Computed values

Ba2NdCu3O6 (P4/mmm, no. 123); r2SCAN+U; nearest neighbours (Cu–O) 1.81 Å; nearest neighbours (Nd–O) 2.48 Å; nearest neighbours (Ba–O) 2.80 Å
YInTe2 (Pmmn, no. 59); HSE06; calculated least direct gap 0.84 eV; calculated band gap with spin-orbit coupling 0.27 eV; calculated least direct gap with spin-orbit coupling 0.78 eV
TiRhIr4 (Cmmm); r2SCAN; formation energy -0.47 eV per atom
Mg2InBi2 (P4/mbm, no. 127); r2SCAN+rVV10; interband ε2 (0.5 eV) 51; interband ε2 (0.75 eV) 27; interband ε2 (1 eV) 31; interband ε2 (1.25 eV) 32; interband ε2 (1.5 eV) 35; interband ε2 (2 eV) 39